DFT results

| compound | case | functional | shortest nonbonded distance from adsorbate Cr to surface H [Å] | largest change in Cr-C bond length on adsorption [Å] | largest change in C-C bond length on adsorption [Å] |
|---|---|---|---|---|---|
| CrCp2 adsorbed on α-cristobalite SiO2(101) with 4.9 single silanols per nm² | coverage 0.61 per nm², intact | r²SCAN+rVV10 | 2.71 | -0.055 | 0.015 |